{"formula": "Ti₂TaMoSi₄", "sg": "#25", "case": "-1.5% biaxial strain in the (001) plane", "xc": "DFT-PBE", "longest Ta–neighbour distance in the first coordination sphere [angstrom]": 2.986}